Q: What does HSE06@PBE give for a sheet of Al$_{2}$NCl?
A: The ionization energy is 5.99 eV.

Q: What does DFT (PBE) give for a sheet of W3Se5S (remark: doubtful)?
A: The ionization energy is 5.09 eV.

Q: What does LAK give for a sheet of GeSe?
A: The ionization energy is 4.16 eV.

Task: estimate the RPBE result for a sheet of HfSeS.
Answer: ionization energy 5.83 eV

Task: estimate the r2SCAN meta-GGA result for a sheet of GeSb$_{2}$Se$_{4}$ (uniaxial strain ε$_{yy}$ = -1%, y in-plane and ⊥ shortest lattice vector) (remark: doubtful).
Answer: ionization energy 4.91 eV

Task: estimate the DFT-LDA result for a sheet of Hf$_{2}$ZrS$_{2}$Se$_{4}$ (remark: doubtful).
Answer: ionization energy 5.94 eV

Q: What does PBE+SOC give for a sheet of ZnSnS$_{2}$ (remark: doubtful)?
A: The ionization energy is 6.02 eV.

Task: estimate the DFT (PBE) result for a sheet of WMoSe$_{4}$ (uniaxial strain ε$_{yy}$ = +1.5%, y in-plane and ⊥ shortest lattice vector).
Answer: ionization energy 5.26 eV

Task: estimate the DFT (PBEsol) result for a sheet of Mo$_{2}$SSe$_{3}$ (-3% uniaxial strain along the shortest lattice vector) (remark: doubtful).
Answer: ionization energy 5.27 eV

Q: What does r2SCAN+SOC give for a sheet of BiSbS$_{3}$ (remark: doubtful)?
A: The ionization energy is 6.16 eV.

Task: estimate the DFT (PBE) result for a sheet of InCr$_{3}$O$_{4}$Cl$_{4}$ (isotropic in-plane strain of +1.5%) (remark: doubtful).
Answer: ionization energy 5.92 eV

Task: estimate the rVV10 result for a sheet of MoTe$_{2}$.
Answer: ionization energy 5.02 eV

Task: estimate the HSE06 hybrid DFT result for a sheet of Sn3MgO4 (+0.75% biaxial strain in its plane) (remark: doubtful).
Answer: ionization energy 5.27 eV

Q: What does DFT (PBEsol) give for a sheet of InS (uniaxial strain ε$_{yy}$ = +1.5%, y in-plane and ⊥ shortest lattice vector)?
A: The ionization energy is 6.36 eV.

Q: What does DFT-LDA give for a sheet of GeSSe (isotropic in-plane strain of +3%) (remark: doubtful)?
A: The ionization energy is 6.35 eV.

Task: estimate the DFT (PBE) result for a sheet of As$_{2}$S$_{3}$.
Answer: ionization energy 5.76 eV

Task: estimate the r2SCAN meta-GGA result for a sheet of WMoTe$_{4}$.
Answer: ionization energy 4.93 eV

Task: estimate the HSE06 hybrid DFT result for a sheet of CoCl2.
Answer: ionization energy 7.80 eV

Q: What does DFT (PBE) give for an atomically thin sheet of Ga3TeSeS (in-plane εxx = εyy = +1.5%)?
A: The ionization energy is 5.36 eV.

Q: What does HSE03 give for a sheet of SnBiGaSe$_{4}$ (remark: doubtful)?
A: The ionization energy is 5.54 eV.

Q: What does DFT-LDA give for a sheet of Ga$_{3}$P$_{2}$N?
A: The ionization energy is 5.07 eV.

Q: What does DFT (PBEsol) give for a sheet of BiCl$_{3}$ (fixed YCl$_{3}$ cell)?
A: The ionization energy is 7.65 eV.

Task: estimate the DFT (PBE) result for a sheet of GeI$_{2}$.
Answer: ionization energy 6.17 eV

Task: estimate the DFT (PBEsol) result for a sheet of Mn$_{2}$AsPS$_{6}$ (isotropic in-plane strain of +3%) (remark: doubtful).
Answer: ionization energy 4.98 eV

Q: What does r2SCAN meta-GGA give for a sheet of ZrSnS$_{2}$Se$_{2}$ (isotropic in-plane strain of -0.5%)?
A: The ionization energy is 6.51 eV.

Task: estimate the DFT (PBEsol) result for a sheet of BiSbSeTe$_{2}$ (+3.2% in-plane uniaxial strain perpendicular to the shortest lattice vector, other dimensions fixed).
Answer: ionization energy 5.36 eV

Q: What does HSE06 hybrid DFT give for a sheet of BiSbSTe2 (-1% biaxial strain in its plane)?
A: The ionization energy is 5.42 eV.

Q: What does rSCAN give for a sheet of SnGeBi$_{4}$Te$_{8}$ (remark: doubtful)?
A: The ionization energy is 5.41 eV.

Task: estimate the DFT-LDA result for a sheet of SnPtSe4 (+2.4% uniaxial strain in its plane, at right angles to a shortest lattice vector, other dimensions held).
Answer: ionization energy 5.60 eV

Q: What does MS2 give for a sheet of MnBiSbTe$_{4}$?
A: The ionization energy is 4.69 eV.

Q: What does DFT (PBEsol) give for a sheet of ScSbSe2Te (remark: doubtful)?
A: The ionization energy is 4.68 eV.

Task: estimate the DFT (PBEsol) result for a sheet of Hf$_{2}$ZrTi$_{2}$S$_{10}$ (uniaxial strain ε$_{yy}$ = +1%, y in-plane and ⊥ shortest lattice vector).
Answer: ionization energy 6.08 eV